With HSE06 + SOC, we obtain for hole carriers in tetragonal Na$_{2}$U$_{2}$SiO$_{8}$F$_{2}$ (space group No. 141) a highest power factor over relaxation time (with a coefficient of at least 100 microvolt per K, 300 K) of 9.4 ×10¹⁰ W/(m K² s).
Calculations on orthorhombic LaNi$_{4}$Rh (space group No. 65) with r²SCAN yield a spin wave stiffness of 401 meV Å² and an exchange stiffness of 4.1 pJ/m.
With r²SCAN, we obtain for orthorhombic ZnSiN2 (space group Pna21) a refractive indices for light polarised (along a) of 2.169, a refractive indices for light polarised (along b) of 2.198 and a refractive indices for light polarised (along c) of 2.209. As measured, ZnSiN2 (Pna21) has a refractive index of 2.179 (film, at 676.4 nm, in the basal plane, TE min guided mode, assumed to be n_x) and a refractive index of 2.205 (film, at 676.4 nm, along c, TE max guided mode, assumed to be n_z).
Calculations on hexagonal ZrRu$_{3}$B$_{2}$ (space group No. 191) with r²SCAN yield a quadrupole coupling size (Ru) of 78.5 MHz, a highest NQR line (Ru) of 22.2 MHz, a field gradient Vzz (B) of -0.23 ×10²¹ V/m², a field gradient's asymmetry (B) of 0.01, a quadrupole coupling size (B) of 0.224 MHz and a highest NQR line (B) of 0.112 MHz.
With r²SCAN, we obtain for monoclinic Ca$_{2}$Co$_{2}$Ga$_{3}$ (space group No. 12) an elastic constant (C25) of 12.6 GPa.
Calculations on oxygen-site nitrogen in rhombohedral lanthanum aluminate with PBE0 yield a transition level above valence band (+4/+3) of 0.88 eV, a transition level above valence band (+3/0) of 1.71 eV and a transition level above valence band (0/-1) of 2.34 eV.
Calculations on monoclinic Rb$_{8}$Br$_{3}$Cl$_{4}$ (space group No. 12) with r²SCAN+rVV10 yield an energy above hull of 32 meV/atom, a cohesive energy of 3.07 eV/atom and a density of 2.93 g/cm³.
With HSE06 + SOC, we obtain for the Al$_{0.5625}$In$_{0.4375}$As/Al$_{0.5625}$In$_{0.4375}$P interface, pseudomorphic on In$_{0.875}$Ga$_{0.125}$P(001) an electron barrier from the first layer into the second of -0.009 eV.
With r²SCAN+rVV10, we obtain for orthorhombic Y$_{3}$InS (space group No. 62) a net moment of 0.00 μB per atom.
With r²SCAN, we obtain for Tc6PdPt (space group P-6m2) a field gradient Vzz (Pt) of -3.05 ×10²¹ V/m² and a field gradient's asymmetry (Pt) of 0.00.
With r²SCAN+rVV10, we obtain for monoclinic AuBO$_{3}$ (space group No. 14) a quadrupole coupling size (B) of 2.58 MHz and a highest NQR line (B) of 1.34 MHz.
Calculations on hexagonal Ti$_{3}$FeAl$_{3}$Si$_{2}$ (space group No. 189) with r²SCAN yield a mean spins by Hirshfeld partitioning (Fe) of 1.14 μB.
Calculations on nitrogen-site oxygen in monoclinic Mg$_{2}$TaN$_{3}$ (space group No. 12) (site 8j at 0.25 0.17 0.27, in the growth that favours it most) with r²SCAN with HSE06 band edges (remark: further charges may be stable) yield a formation energy with Fermi level in mid gap of -0.38 eV.
With r²SCAN+rVV10 shifted to the HSE06 gap, we obtain for monoclinic Cs$_{2}$In$_{3}$Cl$_{5}$ (space group No. 12) an onset of direct absorption at 10 per μm of 2.90 eV.
Calculations on tetragonal Ag$_{4}$Sn (space group No. 87) with r²SCAN yield a width of hyperbolic range of 0.00 eV.
With r²SCAN, we obtain for monoclinic Y$_{2}$AuZn (space group No. 6) a field gradient Vzz (Au) of 28.8 ×10²¹ V/m², a field gradient's asymmetry (Au) of 0.05, a quadrupole coupling size (Au) of 381 MHz and a highest NQR line (Au) of 191 MHz.